{"compound": "TiY8N6", "space_group": "R-3, rhombohedral", "method": "r2SCAN, with independent particles", "optical constant k of the film at 365 nm": 0.88, "thin-film refractive index (n) at λ = 365 nm": 2.07}
{"compound": "hexagonal vanadium disilicide", "method": "r2SCAN+rVV10, with independent particles", "optical constant k of the film at 365 nm": 1.79, "thin-film refractive index (n) at λ = 365 nm": 3.91}